[r2SCAN] CdZn2In2O6 in R3m, #160, Au replacing Zn (site 1 of 2), on 1 of 8 sublattice sites (remark: doubtful: the moment doesn't fit the electron count, so bands are partly filled on this k-mesh): M_tot per cell = 0.778 μ_B, maximum local spin moment = 0.308 μ_B
[PBE+D3(BJ)] InGaSe2 in P-6m2, #187, neutral Se on the Ga site, 32-site supercell: M_tot per cell = 1 μ_B, maximum local spin moment = 0.228 μ_B
[r2SCAN] In2GaAl2P5 in Cm, #8, neutral vacancy on the In sublattice (site 2 of 2), 30-site supercell (remark: doubtful: the moment doesn't fit the electron count, so bands are partly filled on this k-mesh): M_tot per cell = 1.132 μ_B, maximum local spin moment = 0.331 μ_B
[PBE] AlBN2 in Cm, #8, neutral vacancy on the Al sublattice (5-fold site), -0.5% biaxial strain in the (001) plane of the ordered structure, 32-atom supercell: M_tot per cell = 1 μ_B